Simulation summary

ZnAl2SiP4 (I-42m); DFT-r2SCAN; bulk modulus B: 92 GPa
triclinic Bi₂GeWO₈ (P-1, #2); DFT-HSE06; calculated energy gap: 3.4 eV